Relaxed structures from a DFT study of Co on Hf's site in free-standing monolayer 1T-HfSe2

They can include metastable forms and reference structures, such as a clean host or a free molecule. Learned potentials proposed many of the starting structures, and made any amorphous part.

A slab (CoHf35Se72, charge +1, net moment 4 μB), relaxed in r2SCAN+rVV10:
108
Lattice="22.5286 0 0 -11.2643 19.5103 0 0 0 19" pbc="T T F"
Se 13.131 14.038 7.742
Se -7.401 17.422 7.815
Se 11.146 17.385 7.769
Se 9.412 1.115 7.944
Se 13.141 1.104 7.942
Se 16.868 1.111 7.948
Se 5.694 1.164 7.94
Se 13.132 7.588 7.944
Se -3.747 10.808 7.923
Se -0.002 10.802 7.947
Se 3.736 10.804 7.947
Se 7.48 10.808 7.929
Se 11.249 10.831 7.896
Se 15.011 10.836 7.901
Se -5.615 14.069 7.852
Se -1.866 14.077 7.899
Se 1.872 14.075 7.918
Se 5.602 14.084 7.905
Se 9.339 14.064 7.852
Se -3.705 17.377 7.9
Se 0.015 17.355 7.92
Se 3.739 17.352 7.922
Se 7.44 17.386 7.879
Se 20.556 1.158 7.955
Se 7.493 4.339 8.011
Se 11.259 4.347 7.969
Se 15.014 4.347 7.963
Se 18.79 4.332 8.016
Se -1.855 7.533 7.995
Se 1.858 7.522 8.022
Se 5.596 7.536 7.998
Se 9.371 7.581 7.96
Se 16.894 7.584 7.958
Se 0.076 4.224 8.133
Se 3.648 4.231 8.138
Se 1.683 0.794 8.517
Hf 13.092 16.239 9.106
Hf 9.396 16.324 9.335
Hf -3.754 12.997 9.449
Hf 11.228 13.026 9.394
Hf 15.013 13.013 9.417
Hf -5.622 16.227 9.373
Hf 4.046 0 9.502
Hf 7.635 0 9.5
Hf 11.317 0 9.498
Hf 15.04 0 9.499
Hf 18.782 -0.001 9.503
Hf 9.403 3.276 9.546
Hf 13.146 3.262 9.522
Hf 16.892 3.257 9.528
Hf 7.511 6.514 9.547
Hf 11.269 6.522 9.519
Hf 15.012 6.514 9.514
Hf 18.767 6.468 9.546
Hf -1.895 9.745 9.512
Hf 1.868 9.732 9.525
Hf 16.891 9.742 9.488
Hf 5.627 9.767 9.509
Hf 9.369 9.765 9.484
Hf 13.132 9.777 9.472
Hf 0.004 12.987 9.475
Hf 3.748 12.996 9.482
Hf 7.502 13.041 9.453
Hf -1.862 16.234 9.451
Hf 1.881 16.247 9.473
Hf 5.626 16.253 9.472
Co 10.766 19.506 9.499
Hf 5.642 3.284 9.627
Hf -0.036 6.484 9.606
Hf 3.749 6.496 9.582
Hf 20.662 3.186 9.668
Hf 1.827 3.27 9.896
Se -9.581 18.716 10.486
Se -7.616 15.279 10.862
Se 11.34 15.284 10.867
Se 11.262 8.707 11.048
Se 15 8.704 11.049
Se -1.892 11.929 11.036
Se 5.628 11.926 11.04
Se -5.668 11.974 11
Se 9.408 11.975 11.003
Se 13.123 11.986 10.976
Se -3.771 15.171 10.987
Se -0.006 15.162 11.027
Se 3.747 15.162 11.034
Se 7.523 15.177 10.984
Se 9.29 18.349 11.049
Se 7.56 2.134 11.099
Se 18.704 2.125 11.123
Se 11.28 2.155 11.076
Se 15.002 2.158 11.076
Se -1.924 5.446 11.149
Se 5.65 5.442 11.147
Se 9.399 5.433 11.096
Se 13.136 5.435 11.077
Se 16.866 5.426 11.093
Se -3.784 8.702 11.069
Se -0.016 8.679 11.102
Se 3.746 8.674 11.097
Se 7.517 8.701 11.074
Se 1.867 11.921 11.052
Se -5.569 18.346 11.062
Se -1.851 18.395 11.053
Se 1.876 18.405 11.055
Se 5.6 18.398 11.053
Se -0.117 2.122 11.231
Se 3.864 2.09 11.187
Se 1.867 5.472 11.258

A slab (CoHf35Se72, net moment 1 μB), relaxed in r2SCAN+rVV10:
108
Lattice="22.5286 0 0 -11.2643 19.5103 0 0 0 19" pbc="T T F"
Se 5.6 1.069 7.936
Se 9.378 1.071 7.945
Se 13.15 1.069 7.943
Se 16.928 1.064 7.932
Se 0.002 4.329 7.936
Se 3.726 4.317 7.937
Se 7.502 4.332 7.93
Se 11.262 4.33 7.926
Se 15.025 4.329 7.919
Se 18.805 4.313 7.927
Se 5.617 7.587 7.948
Se 9.38 7.59 7.929
Se 13.143 7.589 7.921
Se 16.912 7.585 7.932
Se 11.261 10.848 7.923
Se 7.501 10.853 7.947
Se 15.024 10.854 7.933
Se 9.386 14.126 7.935
Se 13.137 14.129 7.93
Se -7.514 17.346 7.938
Se 7.513 17.343 7.941
Se 1.726 0.997 7.998
Se 20.801 0.995 7.995
Se -1.864 7.581 7.953
Se 1.869 7.582 7.961
Se -3.745 10.844 7.953
Se 0.003 10.839 7.968
Se 3.749 10.844 7.966
Se -5.631 14.105 7.954
Se -1.875 14.092 7.968
Se 1.88 14.091 7.973
Se 5.631 14.103 7.965
Se -3.764 17.337 7.96
Se 0.002 17.333 7.963
Se 3.765 17.334 7.963
Se 11.262 17.518 7.999
Co 0 0 9.492
Hf 3.653 0 9.495
Hf 7.471 0 9.501
Hf 11.264 0 9.504
Hf 15.057 0.001 9.501
Hf 18.875 0 9.494
Hf -1.827 3.162 9.491
Hf 1.826 3.165 9.494
Hf 5.599 3.233 9.473
Hf 9.376 3.246 9.482
Hf 13.151 3.245 9.477
Hf 16.927 3.234 9.462
Hf -3.735 6.47 9.49
Hf 0 6.465 9.525
Hf 3.737 6.471 9.504
Hf 7.5 6.497 9.485
Hf 11.265 6.504 9.474
Hf 15.03 6.498 9.47
Hf -1.878 9.742 9.518
Hf 1.877 9.742 9.526
Hf -5.632 9.755 9.491
Hf 5.633 9.755 9.509
Hf 9.388 9.767 9.482
Hf 13.142 9.768 9.472
Hf -7.528 13.041 9.493
Hf -3.765 13.013 9.518
Hf 0 13.006 9.529
Hf 3.766 13.012 9.53
Hf 7.529 13.038 9.504
Hf 11.264 13.045 9.467
Hf -9.439 16.347 9.492
Hf -5.665 16.278 9.525
Hf -1.888 16.264 9.525
Hf 1.887 16.265 9.528
Hf 5.663 16.277 9.531
Hf 9.434 16.346 9.496
Se -0.001 1.993 10.986
Se 7.497 2.174 11.043
Se 11.266 2.178 11.044
Se 15.034 2.177 11.038
Se 18.781 2.165 11.048
Se 5.631 5.405 11.045
Se 9.389 5.419 11.037
Se 13.146 5.42 11.03
Se 16.897 5.406 11.031
Se 7.519 8.667 11.048
Se 11.268 8.673 11.033
Se 15.013 8.666 11.034
Se 9.402 11.931 11.042
Se 13.132 11.929 11.035
Se -9.539 18.513 10.988
Se 9.539 18.515 10.987
Se 3.746 2.163 11.053
Se -1.877 5.379 11.055
Se 1.871 5.378 11.061
Se -3.764 8.654 11.051
Se -0.003 8.658 11.073
Se 3.76 8.654 11.065
Se -5.65 11.923 11.052
Se -1.885 11.918 11.073
Se 1.881 11.919 11.081
Se 5.65 11.926 11.066
Se -7.543 15.195 11.056
Se -3.766 15.178 11.073
Se -0.001 15.179 11.079
Se 3.765 15.181 11.081
Se 7.545 15.199 11.064
Se 11.266 15.183 11.051
Se -5.67 18.442 11.06
Se -1.888 18.44 11.062
Se 1.889 18.441 11.063
Se 5.67 18.446 11.062

A slab (CoHf35Se72, net moment 3 μB), relaxed in r2SCAN+rVV10:
108
Lattice="22.5286 0 0 -11.2643 19.5103 0 0 0 19" pbc="T T F"
Se 1.889 1.091 7.806
Se 5.674 1.09 7.857
Se 9.403 1.078 7.925
Se -0.035 4.334 7.89
Se 11.286 4.339 7.928
Se 15.039 4.324 7.95
Se 18.787 4.303 7.949
Se 3.781 4.369 7.856
Se 7.539 4.353 7.893
Se -1.879 7.582 7.94
Se 1.871 7.593 7.927
Se 5.635 7.605 7.925
Se 9.4 7.605 7.929
Se 13.154 7.595 7.938
Se 16.91 7.583 7.945
Se -3.753 10.841 7.948
Se 15.022 10.854 7.946
Se -5.638 14.093 7.941
Se -7.528 17.313 7.891
Se -3.754 17.335 7.928
Se 16.951 1.044 8.009
Se 13.161 1.073 7.958
Se -0.003 10.841 7.953
Se 3.752 10.851 7.957
Se 7.51 10.862 7.958
Se 11.264 10.863 7.951
Se -1.878 14.088 7.953
Se 1.88 14.093 7.975
Se 5.629 14.112 7.996
Se 13.119 14.119 7.951
Se 9.38 14.159 8.01
Se 0.009 17.334 7.957
Se 3.771 17.33 7.996
Se 20.741 0.971 8.063
Se 7.512 17.344 8.054
Se 11.211 17.478 8.064
Hf 3.691 0.04 9.335
Hf 1.88 3.178 9.335
Hf 5.63 3.25 9.41
Co 0 0.001 9.499
Hf 7.485 0.001 9.472
Hf 11.264 0 9.502
Hf 15.044 0 9.531
Hf -1.828 3.166 9.499
Hf 9.39 3.25 9.465
Hf 13.155 3.249 9.498
Hf 16.926 3.227 9.512
Hf -3.733 6.468 9.499
Hf 0.008 6.465 9.487
Hf 3.743 6.482 9.471
Hf 7.509 6.507 9.466
Hf 11.272 6.508 9.484
Hf 15.034 6.499 9.493
Hf -1.88 9.74 9.507
Hf 1.874 9.742 9.504
Hf -5.632 9.755 9.499
Hf 5.632 9.755 9.502
Hf 9.391 9.769 9.499
Hf 13.145 9.772 9.493
Hf -7.53 13.043 9.5
Hf -3.77 13.013 9.508
Hf -0.007 13.003 9.519
Hf 3.755 13.003 9.538
Hf 7.522 13.028 9.531
Hf 11.257 13.047 9.514
Hf -9.437 16.344 9.5
Hf -5.663 16.285 9.488
Hf -1.892 16.262 9.505
Hf 1.873 16.261 9.538
Hf 5.633 16.26 9.592
Hf 9.382 16.334 9.666
Hf 7.572 19.472 9.666
Se 0.052 2.034 10.935
Se 3.752 2.167 10.947
Se -9.478 18.54 10.936
Se 7.493 2.181 11.007
Se 11.256 2.177 11.046
Se -1.855 5.392 11.049
Se 1.884 5.353 10.991
Se 5.634 5.399 11.007
Se 9.385 5.419 11.028
Se 13.143 5.423 11.048
Se 3.754 8.649 11.045
Se 7.513 8.66 11.046
Se 11.268 8.671 11.049
Se -1.897 18.438 11.045
Se -5.687 18.467 10.992
Se 15.019 2.177 11.074
Se 18.794 2.198 11.109
Se 16.903 5.418 11.058
Se 0 8.648 11.05
Se -3.758 8.657 11.054
Se 15.018 8.67 11.052
Se -5.646 11.928 11.054
Se -1.891 11.915 11.063
Se 1.864 11.906 11.074
Se 5.63 11.906 11.078
Se 9.394 11.919 11.075
Se 13.143 11.929 11.06
Se 7.484 15.142 11.145
Se -7.523 15.208 11.05
Se -3.775 15.186 11.051
Se -0.022 15.172 11.075
Se 3.726 15.158 11.111
Se 11.299 15.177 11.11
Se 1.862 18.433 11.078
Se 5.591 18.421 11.145
Se 9.375 18.42 11.194

A slab (CoHf35Se72, net moment 3 μB), relaxed in r2SCAN+rVV10:
108
Lattice="22.5286 0 0 -11.2643 19.5103 0 0 0 19" pbc="T T F"
Se 11.185 17.238 7.618
Se 13.156 13.976 7.73
Se 9.336 14.026 7.826
Se -7.396 17.436 7.808
Se 7.481 10.8 7.944
Se 11.255 10.8 7.904
Se 15.025 10.815 7.933
Se -5.611 14.062 7.873
Se -1.868 14.074 7.928
Se 1.87 14.077 7.942
Se 5.604 14.085 7.912
Se -3.71 17.377 7.918
Se 0.011 17.356 7.944
Se 3.737 17.358 7.939
Se 7.441 17.408 7.867
Se 9.398 1.116 7.97
Se 13.133 1.106 7.972
Se 16.873 1.12 7.985
Se 5.673 1.172 7.957
Se 20.608 1.17 8.029
Se 7.491 4.338 8.039
Se 11.259 4.342 8.003
Se 15.021 4.344 8.011
Se -1.858 7.535 8.044
Se 5.598 7.538 8.023
Se 9.374 7.569 7.986
Se 13.14 7.574 7.98
Se 16.902 7.575 8.009
Se -3.744 10.803 7.964
Se -0.005 10.803 7.985
Se 3.737 10.808 7.973
Se 18.794 4.335 8.076
Se 1.856 7.531 8.057
Se 0.071 4.237 8.177
Se 3.651 4.241 8.162
Se 1.638 0.797 8.507
Hf 13.064 16.23 9.027
Hf 9.441 16.326 9.244
Hf 11.237 13.015 9.374
Hf 15.01 13.018 9.44
Hf -5.641 16.226 9.386
Hf 4.01 0.008 9.511
Hf 11.312 -0.001 9.522
Hf 15.043 -0.001 9.52
Hf 16.892 9.745 9.531
Hf 5.633 9.773 9.53
Hf 9.373 9.765 9.499
Hf 13.139 9.772 9.497
Hf -3.754 12.998 9.482
Hf 0.008 12.995 9.506
Hf 3.755 13.002 9.499
Hf 7.513 13.049 9.46
Hf -1.869 16.237 9.472
Hf 1.887 16.253 9.493
Hf 5.646 16.254 9.471
Hf -3.648 19.508 9.515
Hf 7.523 19.499 9.523
Hf 5.64 3.284 9.65
Hf 9.401 3.274 9.574
Hf 13.148 3.261 9.558
Hf 16.897 3.251 9.583
Hf -0.034 6.487 9.649
Hf 3.751 6.503 9.608
Hf 7.514 6.515 9.573
Hf 11.273 6.521 9.551
Hf 15.019 6.51 9.56
Hf 18.772 6.473 9.606
Hf -1.891 9.748 9.557
Hf 1.871 9.738 9.557
Hf 20.658 3.191 9.709
Co 22.02 0.358 9.821
Hf 1.836 3.271 9.91
Se -9.622 18.696 10.445
Se -7.635 15.282 10.848
Se 11.34 15.282 10.818
Se -5.668 11.975 11.03
Se 9.417 11.979 11.003
Se 13.114 11.985 10.987
Se -3.781 15.181 11.004
Se -0.005 15.173 11.047
Se 3.765 15.174 11.042
Se 7.565 15.2 10.954
Se 9.341 18.338 11.028
Se 7.55 2.13 11.121
Se 14.997 2.148 11.111
Se 11.272 2.151 11.103
Se 9.394 5.432 11.124
Se 13.131 5.43 11.114
Se 16.865 5.426 11.145
Se -3.779 8.709 11.116
Se -0.005 8.692 11.141
Se 3.754 8.682 11.123
Se 7.52 8.705 11.095
Se 11.26 8.706 11.072
Se 14.997 8.705 11.087
Se -1.89 11.941 11.07
Se 1.877 11.936 11.076
Se 5.639 11.937 11.053
Se -5.601 18.349 11.07
Se -1.872 18.398 11.071
Se 1.869 18.407 11.075
Se 5.612 18.396 11.064
Se 3.855 2.085 11.21
Se 18.709 2.121 11.167
Se 5.649 5.443 11.17
Se -1.914 5.462 11.202
Se 1.88 5.475 11.283
Se -0.096 2.239 11.382

A slab (CoHf35Se72, net moment 1 μB), relaxed in HSE06:
108
Lattice="22.623 0 0 -11.3115 19.5921 0 0 0 19" pbc="T T F"
Se 5.619 1.073 7.936
Se 9.416 1.077 7.938
Se 13.208 1.079 7.943
Se 17.003 1.076 7.946
Se 3.737 4.334 7.936
Se 7.533 4.349 7.922
Se 11.314 4.35 7.928
Se 15.092 4.351 7.937
Se 5.639 7.617 7.935
Se 9.424 7.622 7.924
Se 13.204 7.622 7.935
Se 3.762 10.889 7.949
Se 7.536 10.9 7.936
Se 11.314 10.894 7.93
Se 9.431 14.188 7.938
Se 13.194 14.189 7.945
Se 7.547 17.42 7.95
Se 1.727 1.002 8.023
Se 20.892 1.003 8.024
Se 18.883 4.335 7.951
Se -0.003 4.351 7.953
Se -1.877 7.612 7.968
Se 1.87 7.612 7.958
Se 16.983 7.617 7.955
Se -3.767 10.888 7.964
Se -0.004 10.883 7.962
Se 15.089 10.899 7.951
Se -5.659 14.164 7.963
Se -1.89 14.151 7.962
Se 1.884 14.152 7.957
Se 5.656 14.165 7.954
Se -7.55 17.419 7.95
Se -3.786 17.41 7.957
Se -0.002 17.409 7.952
Se 3.783 17.412 7.957
Se 11.309 17.598 8.029
Co 0.001 0 9.51
Hf 3.67 0.001 9.506
Hf 7.503 0.001 9.497
Hf 11.312 0 9.498
Hf 15.12 0 9.505
Hf 18.953 -0.001 9.512
Hf -1.833 3.179 9.516
Hf 1.837 3.184 9.507
Hf 5.624 3.248 9.469
Hf 16.999 3.248 9.485
Hf 9.416 3.259 9.478
Hf 13.207 3.259 9.487
Hf -3.751 6.498 9.516
Hf 0.001 6.496 9.538
Hf 3.753 6.5 9.497
Hf 7.531 6.525 9.475
Hf 11.312 6.531 9.48
Hf 15.093 6.526 9.494
Hf -5.655 9.796 9.513
Hf -1.886 9.785 9.526
Hf 1.886 9.785 9.515
Hf 5.656 9.796 9.492
Hf 9.426 9.807 9.478
Hf 13.198 9.808 9.489
Hf -7.559 13.094 9.509
Hf -3.781 13.067 9.523
Hf 0 13.061 9.517
Hf 3.78 13.066 9.511
Hf 7.559 13.092 9.496
Hf 11.311 13.097 9.477
Hf -5.687 16.345 9.533
Hf -1.896 16.333 9.516
Hf 1.894 16.333 9.514
Hf 5.685 16.344 9.529
Hf -9.477 16.411 9.511
Hf 9.472 16.409 9.51
Se 0.006 1.997 10.994
Se 7.531 2.182 11.04
Se 11.31 2.182 11.044
Se 5.658 5.43 11.039
Se 9.424 5.44 11.035
Se 13.196 5.44 11.044
Se 7.547 8.702 11.038
Se 11.31 8.707 11.04
Se 9.435 11.977 11.042
Se -9.579 18.592 10.997
Se 9.584 18.589 10.995
Se 3.771 2.176 11.061
Se 15.093 2.18 11.051
Se 18.86 2.171 11.071
Se -1.878 5.407 11.077
Se 1.889 5.409 11.069
Se 16.969 5.428 11.058
Se -3.773 8.695 11.071
Se 0.005 8.702 11.078
Se 3.779 8.694 11.054
Se 15.076 8.704 11.056
Se -5.669 11.977 11.068
Se -1.886 11.973 11.075
Se 1.891 11.971 11.068
Se 5.671 11.973 11.052
Se 13.186 11.979 11.051
Se -3.775 15.244 11.076
Se 0.001 15.242 11.069
Se 3.777 15.239 11.07
Se 11.312 15.239 11.066
Se -7.568 15.259 11.073
Se 7.569 15.253 11.067
Se -5.686 18.52 11.067
Se -1.894 18.515 11.056
Se 1.894 18.513 11.058
Se 5.689 18.515 11.069

A slab (CoHf35Se72, net moment 3 μB), relaxed in HSE06:
108
Lattice="22.623 0 0 -11.3115 19.5921 0 0 0 19" pbc="T T F"
Se 11.224 17.319 7.636
Se 13.212 14.037 7.718
Se 9.377 14.091 7.819
Se -7.417 17.505 7.797
Se 9.447 1.123 7.945
Se 13.185 1.113 7.948
Se 5.727 1.18 7.928
Se 7.515 10.845 7.921
Se -3.76 10.85 7.941
Se 3.753 10.853 7.946
Se 11.305 10.853 7.887
Se 15.088 10.866 7.914
Se -5.631 14.118 7.855
Se -1.874 14.131 7.907
Se 1.878 14.135 7.919
Se 5.626 14.143 7.892
Se -3.717 17.448 7.898
Se 0.014 17.427 7.921
Se 3.751 17.428 7.918
Se 7.47 17.477 7.859
Se 16.932 1.124 7.969
Se 20.662 1.182 8.022
Se 7.53 4.359 8.012
Se 11.31 4.363 7.979
Se 15.084 4.364 7.989
Se -1.869 7.57 8.016
Se 1.865 7.563 8.027
Se 5.626 7.57 7.994
Se 9.418 7.605 7.961
Se 13.196 7.61 7.958
Se 16.969 7.611 7.985
Se -0.004 10.848 7.96
Se 3.669 4.254 8.14
Se 18.864 4.362 8.053
Se 0.077 4.25 8.156
Se 1.683 0.747 8.521
Hf 13.119 16.295 9.016
Hf 9.473 16.392 9.258
Hf -7.548 13.073 9.427
Hf 7.542 13.102 9.44
Hf 11.283 13.071 9.367
Hf -5.656 16.287 9.369
Hf 4.084 0.011 9.49
Hf 13.203 3.275 9.537
Hf 7.551 6.546 9.547
Hf 15.081 6.538 9.539
Hf 11.323 6.55 9.529
Hf -1.898 9.79 9.534
Hf 1.881 9.779 9.53
Hf 5.657 9.814 9.504
Hf 9.414 9.808 9.479
Hf 13.195 9.815 9.477
Hf 16.962 9.789 9.51
Hf 0.011 13.047 9.484
Hf -3.766 13.051 9.464
Hf 3.771 13.055 9.477
Hf -1.871 16.302 9.451
Hf 1.895 16.319 9.472
Hf 5.664 16.321 9.456
Hf -3.636 19.589 9.495
Hf 0.06 19.59 9.5
Hf 3.795 19.589 9.5
Hf 7.545 19.579 9.519
Hf 5.675 3.307 9.625
Hf 9.447 3.289 9.553
Hf 16.961 3.263 9.566
Hf -0.035 6.52 9.617
Hf 3.77 6.533 9.575
Hf 18.844 6.507 9.584
Hf 20.73 3.225 9.683
Co 22.066 0.324 9.855
Hf 1.846 3.293 9.898
Se -9.613 18.799 10.427
Se -7.658 15.344 10.834
Se 11.397 15.346 10.814
Se 7.58 15.248 10.947
Se -5.687 12.023 11.014
Se 5.659 11.98 11.032
Se 9.454 12.026 10.989
Se 13.171 12.034 10.974
Se -3.788 15.241 10.988
Se -0.003 15.232 11.029
Se 3.774 15.231 11.025
Se 7.59 2.143 11.099
Se 11.322 2.162 11.084
Se 15.057 2.159 11.094
Se 5.676 5.47 11.145
Se 9.435 5.458 11.102
Se 13.186 5.455 11.095
Se 16.934 5.452 11.126
Se -3.794 8.749 11.095
Se -0.003 8.725 11.115
Se 3.771 8.714 11.096
Se 7.551 8.741 11.072
Se 11.308 8.744 11.052
Se 15.06 8.742 11.069
Se -1.894 11.987 11.05
Se 1.885 11.98 11.055
Se -5.595 18.424 11.057
Se 9.305 18.377 11.061
Se -1.869 18.472 11.055
Se 1.872 18.481 11.058
Se 5.608 18.468 11.052
Se 3.884 2.096 11.183
Se 18.786 2.137 11.153
Se -1.925 5.497 11.177
Se 1.892 5.504 11.258
Se -0.102 2.277 11.364

A slab (CoHf35Se72, net moment 3 μB), relaxed in HSE06:
108
Lattice="22.623 0 0 -11.3115 19.5921 0 0 0 19" pbc="T T F"
Se 1.914 1.105 7.798
Se 5.706 1.098 7.851
Se 9.446 1.084 7.923
Se -0.035 4.354 7.887
Se 3.804 4.393 7.851
Se 7.576 4.374 7.889
Se 11.336 4.359 7.928
Se -1.886 7.615 7.94
Se 1.881 7.626 7.925
Se 5.662 7.638 7.923
Se 9.443 7.638 7.928
Se 13.212 7.628 7.94
Se 16.981 7.616 7.947
Se -3.767 10.886 7.948
Se 15.086 10.898 7.947
Se -5.66 14.151 7.94
Se -7.558 17.385 7.887
Se -3.767 17.408 7.925
Se 17.02 1.05 8.011
Se 13.217 1.08 7.957
Se 15.104 4.344 7.952
Se 18.864 4.324 7.951
Se -0.002 10.886 7.951
Se 3.769 10.897 7.954
Se 7.544 10.907 7.957
Se 11.314 10.908 7.952
Se -1.886 14.147 7.951
Se 1.888 14.152 7.972
Se 5.654 14.17 7.994
Se 9.419 14.215 8.011
Se 13.177 14.175 7.951
Se 0.01 17.408 7.954
Se 3.787 17.404 7.994
Se 20.812 0.983 8.056
Se 7.542 17.416 8.054
Se 11.257 17.533 8.055
Hf 3.715 0.044 9.328
Hf 1.896 3.195 9.328
Hf 5.66 3.268 9.408
Hf 7.52 0.001 9.469
Hf 11.314 0.001 9.5
Hf 15.107 -0.001 9.532
Co 22.621 -0.001 9.504
Hf -1.834 3.179 9.499
Hf 16.997 3.241 9.516
Hf 9.433 3.264 9.465
Hf 13.212 3.263 9.5
Hf -3.747 6.495 9.501
Hf 0.009 6.491 9.486
Hf 3.761 6.512 9.469
Hf 7.543 6.537 9.465
Hf 11.321 6.536 9.487
Hf 15.099 6.527 9.496
Hf -5.654 9.797 9.502
Hf -1.888 9.781 9.508
Hf 1.881 9.783 9.503
Hf 5.658 9.798 9.5
Hf 9.432 9.81 9.499
Hf 13.202 9.813 9.496
Hf -7.561 13.099 9.501
Hf -3.785 13.067 9.508
Hf -0.006 13.058 9.516
Hf 3.771 13.057 9.536
Hf 7.553 13.084 9.531
Hf 11.305 13.101 9.516
Hf -1.899 16.33 9.503
Hf 1.881 16.33 9.536
Hf -9.476 16.414 9.5
Hf -5.686 16.353 9.485
Hf 5.655 16.327 9.592
Hf 9.421 16.401 9.668
Hf 7.601 19.552 9.668
Se 0.058 2.06 10.943
Se 3.773 2.178 10.943
Se -9.499 18.612 10.942
Se 7.526 2.19 11.006
Se 11.304 2.186 11.047
Se 1.895 5.376 10.989
Se 5.66 5.423 11.006
Se 9.425 5.442 11.029
Se 3.77 8.686 11.044
Se 7.545 8.697 11.047
Se -5.709 18.545 10.989
Se -1.904 18.515 11.044
Se 15.081 2.185 11.077
Se 18.873 2.208 11.112
Se -1.862 5.417 11.05
Se 13.199 5.446 11.052
Se 16.974 5.441 11.063
Se -3.772 8.695 11.057
Se 0.001 8.685 11.051
Se 11.316 8.708 11.052
Se 15.082 8.707 11.056
Se -5.668 11.978 11.057
Se -1.897 11.966 11.064
Se 1.872 11.956 11.074
Se 5.652 11.955 11.078
Se 9.433 11.968 11.077
Se 13.2 11.979 11.063
Se -0.022 15.235 11.074
Se 3.74 15.221 11.11
Se 7.511 15.202 11.147
Se 11.348 15.24 11.112
Se -7.551 15.271 11.05
Se -3.79 15.251 11.051
Se 1.868 18.509 11.078
Se 5.609 18.496 11.148
Se 9.398 18.488 11.202

A slab (CoHf35Se72, charge -1), relaxed in r2SCAN+rVV10:
108
Lattice="22.5286 0 0 -11.2643 19.5103 0 0 0 19" pbc="T T F"
Se 5.598 1.066 7.937
Se 9.377 1.07 7.942
Se 13.152 1.07 7.943
Se 16.93 1.065 7.937
Se 0 4.329 7.944
Se 3.723 4.314 7.937
Se 7.502 4.33 7.926
Se 11.265 4.329 7.926
Se 15.027 4.33 7.925
Se 18.806 4.314 7.937
Se 5.616 7.586 7.943
Se 9.382 7.59 7.926
Se 13.147 7.589 7.926
Se 16.913 7.585 7.941
Se 11.264 10.848 7.925
Se 7.503 10.854 7.943
Se 15.026 10.854 7.941
Se 9.389 14.129 7.938
Se 13.139 14.129 7.936
Se -7.514 17.345 7.945
Se 7.515 17.345 7.946
Se 1.725 0.995 8.005
Se 20.799 0.997 8.004
Se -1.865 7.58 7.96
Se 1.866 7.58 7.961
Se -3.746 10.843 7.959
Se 0 10.837 7.968
Se 3.748 10.843 7.96
Se -5.632 14.104 7.96
Se -1.878 14.091 7.968
Se 1.879 14.091 7.969
Se 5.632 14.104 7.962
Se -3.766 17.335 7.96
Se 0.001 17.333 7.96
Se 3.767 17.335 7.962
Se 11.264 17.515 8.004
Co 0 -0.001 9.498
Hf 3.649 0 9.499
Hf 7.47 0 9.499
Hf 11.264 -0.001 9.5
Hf 15.057 0 9.502
Hf 18.874 0.002 9.5
Hf -1.825 3.159 9.5
Hf 1.825 3.163 9.499
Hf 5.598 3.232 9.468
Hf 9.376 3.245 9.478
Hf 13.151 3.245 9.479
Hf 16.928 3.235 9.467
Hf -3.734 6.469 9.498
Hf 0 6.464 9.531
Hf 3.736 6.47 9.5
Hf 7.499 6.497 9.478
Hf 11.265 6.504 9.473
Hf 15.03 6.499 9.477
Hf -1.878 9.742 9.521
Hf 1.877 9.742 9.521
Hf -5.632 9.755 9.498
Hf 5.633 9.755 9.501
Hf 9.387 9.767 9.479
Hf 13.143 9.769 9.477
Hf -7.528 13.042 9.5
Hf -3.766 13.013 9.521
Hf 0 13.006 9.526
Hf 3.766 13.012 9.522
Hf 7.531 13.041 9.5
Hf 11.264 13.046 9.467
Hf -5.666 16.279 9.53
Hf -1.889 16.264 9.521
Hf 1.887 16.264 9.522
Hf 5.663 16.277 9.531
Hf 13.087 16.348 9.499
Hf 9.436 16.352 9.503
Se 0.001 1.993 10.993
Se 7.498 2.174 11.038
Se 11.264 2.176 11.04
Se 15.032 2.175 11.039
Se 5.632 5.405 11.038
Se 9.386 5.418 11.031
Se 13.143 5.419 11.031
Se 16.896 5.405 11.038
Se 7.518 8.666 11.04
Se 11.265 8.672 11.031
Se 15.012 8.667 11.039
Se 9.4 11.93 11.039
Se 13.13 11.929 11.038
Se -9.537 18.512 10.994
Se 9.539 18.515 10.993
Se 3.75 2.164 11.053
Se 18.779 2.165 11.054
Se -1.875 5.381 11.062
Se 1.875 5.38 11.062
Se -3.762 8.655 11.056
Se 0 8.66 11.074
Se 3.761 8.655 11.058
Se -5.648 11.924 11.057
Se -1.882 11.919 11.073
Se 1.882 11.919 11.074
Se 5.649 11.924 11.058
Se -7.541 15.195 11.062
Se -3.763 15.179 11.073
Se 0 15.179 11.074
Se 3.764 15.179 11.075
Se 7.542 15.196 11.063
Se 11.265 15.18 11.054
Se -5.667 18.443 11.062
Se -1.888 18.439 11.057
Se 1.887 18.439 11.058
Se 5.667 18.444 11.063
